θ-Al2O3 (C2/m), S migration by the interstitial mechanism, path: the lowest for long-range travel along one line, charge -2
functional: r2SCAN
remark: a rival form or path lies close; not checked against measurements
migration barrier at a hydrostatic volumetric strain of -1.5%: 1.789 eV
migration barrier at a hydrostatic volumetric strain of +1.5%: 1.719 eV
diffusion barrier at +2% equibiaxial strain in the (001) plane: 1.360 eV
activation energy for migration with uniaxial stress along [100] giving -1% strain: 1.932 eV
activation energy for migration with uniaxial stress along [100] giving +1% strain: 1.570 eV

3C-SiC (F-43m), Ta migration by the interstitial mechanism, path: the lowest for long-range travel, charge +4
functional: r2SCAN
remark: not checked against measurements
migration barrier at a hydrostatic volumetric strain of -1.5%: 2.385 eV
migration barrier at a hydrostatic volumetric strain of +1.5%: 2.314 eV
lowest migration barrier over all orientations under -2% biaxial strain in the (001) plane: 2.280 eV
lowest migration barrier over all orientations under +2% biaxial strain in the (001) plane: 2.134 eV
activation energy for migration in the most favorable orientation, uniaxially stressed along [110] to -1% strain: 2.303 eV
activation energy for migration in the most favorable orientation, uniaxially stressed along [110] to +1% strain: 2.281 eV